{"formula": "amorphous form of InGaZnO4", "case": "Ga atom (bonded to 4 O; 2.48 Å from the defect) at interstitial H (charge -1; as a hydroxyl; nearest metals Zn at 2.4 Å, Ga at 2.5 Å, Ga at 2.5 Å, In at 2.7 Å and Zn at 3.2 Å)", "xc": "DFT-r2SCAN", "remark": "such values missed their lab check; a learned potential made the glass; metals trap two of the electrons, and in HSE06 such forms are almost never as stable as charge +1; includes a lasting rearrangement of the glass", "gallium-71 quadrupolar coupling C_Q [MHz]": 26.2, "asymmetry parameter η of the electric field gradient tensor": 0.32}